When the reaction Ru(chd)(CO)3* + O* → Ru(chd)(CO)2* + CO2* on Ru(0001) (chd: 1,3-cyclohexadiene) is calculated with r²SCAN+rVV10//rev-vdW-DF2 (remark: the same calculation in rev-vdW-DF2 missed its lab check; only an estimate, as no saddle converged), the activation barrier from the separately adsorbed reactants is 1.76 eV.
We ran rev-vdW-DF2 on the conversion of adsorbed Mo(C2H5)Br3 and adsorbed hydrogen into adsorbed MoBr3 and adsorbed C2H6 on Mo(110) (remark: this method missed its lab check; a reactant or product has no intact minimum; further bonds break past the saddle) and found that its activation barrier from the separately adsorbed reactants is 1.00 eV.